Computed values

RPBE//rev-vdW-DF2 predicts that the reaction RuCl2* → RuCl* + Cl* on Ru/Si-terminated CsCl-type RuSi(110) (remark: this method puts whole depositions too far uphill) has a reaction energy (each species adsorbed separately) of 0.38 eV.